## Ta<sub>3</sub>Mo<sub>2</sub> in Fmmm, orthorhombic
BLYP results
remark: doubtful: it includes the strain energy of another functional's geometry
formation energy: -0.01 eV/atom

## (100) BaNiS<sub>2</sub> surface in P4/nmm, tetragonal, 10.8 Å thick film
PET-OMat-S (machine-learned potential) results
surface energy: 0.58 J/m2

## HfZrSi2O8 in Cm
HSE06@PBE results
computed widest gap near the Fermi level: 6.199 eV
computed gap between filled and empty levels: 6.199 eV

## BiAsSeTe<sub>2</sub> in R3m, rhombohedral, nanosheet, layer count 1
PBE+D3(BJ) results
computed band gap: 0.76 eV

## RuCu<sub>2</sub>Al<sub>6</sub> in P-3m1, trigonal, Ni on the Cu site, substitution level 1/8
PBEsol results
lattice constant a: 4.022 Å
lattice constant c: 10.25 Å
mean distance from the doped site to its 8 nearest neighbours: 2.437 Å
change in volume per atom: -0.533 %

## Mo2SSe3 in Cm, sheet, 2 layers
HSE06@PBE results
remark: doubtful
ionization potential: 4.91 eV

## (010) Zr<sub>2</sub>SiGe surface in Pmn2<sub>1</sub>, orthorhombic, 7.0 Å thick film
r2SCAN results
remark: doubtful
density of states within about 0.2 eV of the Fermi level: 0.403 states/eV per atom

## AlInB<sub>2</sub>N<sub>4</sub> in Cm, monoclinic
PET-MAD-S 1.6 (machine-learned potential) results
formation energy: -0.71 eV/atom

## Hf<sub>2</sub>ZrS<sub>5</sub>Te in Cm, monoclinic
PBE+D3(BJ) results
lattice constant a: 13.61 Å
lattice constant b: 3.655 Å
lattice constant c: 8.727 Å
density: 5.852 g/cm³
mean distance to the nearest neighbour: 2.563 Å
β of the conventional cell: 105.8 °

## (11-20) HgZnSe<sub>2</sub> surface in P3m1, trigonal, 6.2 Å thick film
PBE results
electron affinity: 3.95 eV

## γ-ZrH in P42/mmc, (101) surface, 5.4 Å film
PBEsol results
density of states within about 0.2 eV of the Fermi level: 1.061 states/eV per atom

## ordered In₀.₁₂₅Ga₀.₁₂₅Al₀.₇₅P₀.₇₅As₀.₂₅ in Cm
PBEsol results
mean distance from Ga to its 4 nearest neighbours: 2.364 Å
mean distance from In to its 4 nearest neighbours: 2.509 Å